Simulation summary

Within ωB97M(2)//PBE0-D3(BJ), the gas-phase reaction InEt2(hmds) + H2O → InEt2(OH) + SiMe3(NHSiMe3) (hmds: bis(trimethylsilyl)amido) (remark: not checked against measurements) is found to have a ΔH(298 K) of reaction of 0.5 kJ/mol.

the gas-phase reaction PH2(SH) → PH + H2S was studied in CCSD(T)//PBE0-D3(BJ) (remark: not checked against measurements), where its ΔH(298 K) of reaction equals 210.4 kJ/mol.

gas-phase silyl group transfer between ScBr3 and SiH4 producing Sc(SiH3)Br2 and HBr was studied in CCSD(T)//ωB97X-D3(BJ) (remark: not checked against measurements), where its molar reaction enthalpy ΔrH at T = 298 K equals 225.9 kJ/mol.

the gas-phase reaction Hf(NMe2)3(NEt2) → Hf(NHEt)(NMe2)3 + C2H4 was studied in ωB97M-V//PBE0-D3(BJ) (remark: not checked against measurements), where its ΔH(298 K) of reaction equals 81.5 kJ/mol, its ΔGr at 298 K and 1 bar equals 28 kJ/mol, its ΔGr at 500 K and 1 bar equals -8 kJ/mol and its ΔGr at 700 K and 1 bar equals -44 kJ/mol.